tetragonal La-Cu compound LaCu4 (space group I4/mmm) by HSE12 → electronic density of states near the Fermi level (within about 0.2 eV) 0.354 states/eV per atom
cubic ordered V3Ge0.5Sn0.5 (space group Pm-3) by GGA-PBEsol → electronic density of states near the Fermi level (within about 0.2 eV) 1.488 states/eV per atom, Hill shear modulus 47.90 GPa, VRH Young's modulus 132.4 GPa, elastic stiffness c11 266.8 GPa, elastic stiffness c12 146.8 GPa, elastic stiffness c44 41.20 GPa
tetragonal Zr-W-Pt compound Zr6WPt (space group I4/mmm), -2.4% [110] uniaxial strain, lateral dimensions fixed by HSE06 → electronic density of states near the Fermi level (within about 0.2 eV) 0.771 states/eV per atom, strain-induced change in total energy 8.386 meV atom⁻¹, σ_uniaxial (tensile > 0) -5.739 GPa
trigonal SnZrSe2Te2 (space group P3m1) by LAK → electronic density of states near the Fermi level (within about 0.2 eV) 0.098 states/eV per atom
tetragonal copper indium antimonide (Cu5InSb) (space group P4/mmm) by WC → electronic density of states near the Fermi level (within about 0.2 eV) 0.325 states/eV per atom
FeB-type titanium monosilicide, +1.6% (100) biaxial strain by vdW-DF2 → electronic density of states near the Fermi level (within about 0.2 eV) 0.362 states/eV per atom, strain-induced change in total energy 5.824 meV atom⁻¹, average of the two in-plane principal stresses (tension taken as positive) 3.660 GPa
cubic tantalum nickel silicide (TaNiSi) (space group F-43m), 10 GPa by AM05 → electronic density of states near the Fermi level (within about 0.2 eV) 0.707 states/eV per atom, mean Fermi velocity ⟨v_F⟩ 3.985 10⁵ m/s
tetragonal BAl4N2As3 (space group I-4m2) by HSE06 → electronic density of states near the Fermi level (within about 0.2 eV) 0.082 states/eV per atom
cubic Ti-Mn-Ni-Al compound TiMnNiAl (space group F-43m) by r²SCAN → electronic density of states near the Fermi level (within about 0.2 eV) 0.105 states/eV per atom
orthorhombic barium copper oxide (BaCu3O4) (space group Cmmm), +2% (010) biaxial strain by GGA-PBEsol → electronic density of states near the Fermi level (within about 0.2 eV) 0.335 states/eV per atom, spin polarisation near the Fermi level 0.27 %, maximum local spin moment 0.202 μ_B, strain-induced change in total energy 5.383 meV atom⁻¹, average of the two in-plane principal stresses (tension taken as positive) 2.842 GPa
cubic W-Ir compound WIr7 (space group Fm-3m) by rSCAN → electronic density of states near the Fermi level (within about 0.2 eV) 0.675 states/eV per atom
rhombohedral Cu-Ni compound Cu3Ni (space group R-3m) by HSE06 → electronic density of states near the Fermi level (within about 0.2 eV) 0.317 states/eV per atom, mean Fermi velocity ⟨v_F⟩ 8.828 10⁵ m/s
monoclinic SnCdAu2SeTe3 (space group Cm) by AM05 → electronic density of states near the Fermi level (within about 0.2 eV) 0.122 states/eV per atom
Sc2HfIr2 (space group P-3m1) by rev-vdW-DF2 → electronic density of states near the Fermi level (within about 0.2 eV) 0.586 states/eV per atom
tetragonal Ru2LaSi2N (space group I4/mmm), +3% uniaxial deformation along [110] by LDA → electronic density of states near the Fermi level (within about 0.2 eV) 0.262 states/eV per atom, strain-induced change in total energy 7.467 meV atom⁻¹, σ_uniaxial (tensile > 0) 5.297 GPa
tetragonal rubidium palladium fluoride (Rb2PdF5) (space group P4/mmm) by SOGGA → electronic density of states near the Fermi level (within about 0.2 eV) 0.065 states/eV per atom
cubic Mn-Ru-Co-Al compound MnRuCoAl (space group F-43m) by GGA-PBEsol → electronic density of states near the Fermi level (within about 0.2 eV) 0.916 states/eV per atom, mean Fermi velocity ⟨v_F⟩ 1.250 10⁵ m/s, spin polarisation near the Fermi level 94.95 %, Hill shear modulus 90.02 GPa, VRH Young's modulus 238.3 GPa, elastic stiffness c11 277.1 GPa
monoclinic Ag-Al compound AgAl7 (space group C2/m) by HISS+SOC → electronic density of states near the Fermi level (within about 0.2 eV) 0.296 states/eV per atom
trigonal tungsten molybdenum aluminum nitride (WMo2AlN4) (space group P3m1) by AM05 → electronic density of states near the Fermi level (within about 0.2 eV) 0.602 states/eV per atom
tetragonal scandium manganese gold carbide (Sc2MnAuC) (space group P4/mmm), 4 GPa by HSE03 (remark: not the ground state) → electronic density of states near the Fermi level (within about 0.2 eV) 0.324 states/eV per atom, spin polarisation near the Fermi level 20.47 %, maximum local spin moment 3.584 μ_B
TaNbSi4 (space group Cm) by LDA (VWN) → electronic density of states near the Fermi level (within about 0.2 eV) 0.562 states/eV per atom
cubic Pt-Cu compound Pt7Cu (space group Fm-3m) by GGA-PBEsol (remark: doubtful) → electronic density of states near the Fermi level (within about 0.2 eV) 1.260 states/eV per atom
Pd2Ni2GeSi (space group P4mm) by GGA-PBEsol → electronic density of states near the Fermi level (within about 0.2 eV) 0.154 states/eV per atom, Hill shear modulus 66.49 GPa, VRH Young's modulus 179.2 GPa, elastic stiffness c11 242.7 GPa, elastic stiffness c12 180.4 GPa, elastic stiffness c13 147.4 GPa
orthorhombic Mn-Pt compound MnPt5 (space group Cmmm) by LDA → electronic density of states near the Fermi level (within about 0.2 eV) 1.149 states/eV per atom, spin polarisation near the Fermi level 24.26 %, maximum local spin moment 3.557 μ_B
monoclinic vanadium molybdenum niobium sulfide (VMoNbS6) (space group Cm) by rVV10 → electronic density of states near the Fermi level (within about 0.2 eV) 0.459 states/eV per atom, Hill shear modulus 30.94 GPa, VRH Young's modulus 77.96 GPa, ν_H 0.260
La2AlSi2 (space group Immm), on the lattice of Y2AlSi2 by HSE06 → electronic density of states near the Fermi level (within about 0.2 eV) 0.650 states/eV per atom
tetragonal Ag-Au-Cd compound AgAu5Cd2 (space group I4/mmm) by r²SCAN → electronic density of states near the Fermi level (within about 0.2 eV) 0.272 states/eV per atom
hexagonal Ag-Sn compound Ag3Sn (space group P6_3/mmc) by AM05 → electronic density of states near the Fermi level (within about 0.2 eV) 0.265 states/eV per atom
triclinic zirconium gold chloride (ZrAuCl6) (space group P-1) by HSE06+D3(BJ) → electronic density of states near the Fermi level (within about 0.2 eV) 0.516 states/eV per atom
rhombohedral sodium zirconium sulfide (NaZrS2) (space group R-3m) by r²SCAN → electronic density of states near the Fermi level (within about 0.2 eV) 0.396 states/eV per atom, mean Fermi velocity ⟨v_F⟩ 5.178 10⁵ m/s, directionally averaged bare plasma frequency 3.917 eV, free-carrier plasma energy in the ab plane 4.712 eV, bare c-axis plasma frequency ω_p,c 1.275 eV, ρ_0λ averaged over transport directions 18.21 10⁻¹⁶ Ω m²
TiV2Au (space group F-43m), on the lattice of TiV2Ir by vdW-DF-cx → electronic density of states near the Fermi level (within about 0.2 eV) 1.181 states/eV per atom, mean Fermi velocity ⟨v_F⟩ 2.342 10⁵ m/s
monoclinic AlGa3N3Sb (space group Cm), -1.2% (001) biaxial strain by r²SCAN → electronic density of states near the Fermi level (within about 0.2 eV) 0.036 states/eV per atom, strain-induced change in total energy 2.371 meV atom⁻¹, average of the two in-plane principal stresses (tension taken as positive) -2.202 GPa